First-principles data

RPBE//r²SCAN+rVV10 gives the reaction Si-H* + VOCl3 → Si-VOCl2* + HCl (ligand exchange on a hydrogen-ended surface) on dimerized Si(100)-(2×1), θ(H) = 1 ML, one H on every dimer atom (1.18 nm² surface cell) (remark: not checked against measurements) a reactant adsorption energy (negative if bound) of 0.31 eV, an energy of the separated products relative to the separated reactants of 1.08 eV and an energy of reaction from isolated reactants to adsorbed products, before any product desorbs of 1.84 eV. RPBE//r²SCAN+rVV10 gives the reaction CH3(g) + H* → CH4(g) (abstraction by a radical) at a surface Ge atom on H-covered Ge(111) (1.25 nm² cell) (remark: not checked against measurements) a reactant adsorption energy (negative if bound) of 0.02 eV and an energy of the separated products relative to the separated reactants of -1.70 eV.